Calculated properties

PW91 gives neutral antisite niobium on the tantalum sublattice (Nb_Ta) in cubic ordered Ta0.25Nb0.75C [No. 221] (32-atom cell) (remark: doubtful: the k-mesh, or the interpolation on it, may be too coarse) a density of states within about 0.4 eV of the Fermi energy of 0.354 states/eV per atom.
rev-vdW-DF2 gives a two-dimensional crystal of rhombohedral CrIP [No. 160] (4 layers) a cleavage energy E_cl of 0.44 J/m2.
PBEsol predicts that monoclinic PdPt4 [No. 12] has a density of states within about 0.2 eV of the Fermi energy of 1.818 states/eV per atom.
PBEsol predicts that neutral antisite lead on the gold sublattice (Pb_Au) in tetragonal Au2Pb [No. 141] (under -0.8% of biaxial strain in the (001) plane, 24-atom cell) has a mean radial displacement of the defect's first coordination shell (positive outward) of 0.087 Å and a largest displacement of a host atom of 0.158 Å.
PBE predicts that the (100) surface of TiAl4 [C2/m] (10.9 Å film) has a density of states within about 0.2 eV of the Fermi energy of 0.545 states/eV per atom.
RPBE gives MnP-type nickel monogermanide a density of states within about 0.2 eV of the Fermi energy of 0.300 states/eV per atom.
PBE gives a (001)-oriented surface of cubic MgO (magnesia) [No. 225] (8.4 Å film) (remark: doubtful: it includes the strain energy of another functional's geometry) a surface energy γ of 0.81 J/m2. Experiment gives it a surface energy of 1.2 J/m² ((001) face, extrapolated to 0 K, cleavage or contact angle).
PBEsol predicts that a silicon substitutional on arsenic (Si_As) (site 2 of 5) in trigonal As5Ga2In4P [No. 156] (1 in 15) has a substitutional energy of 1.33 eV.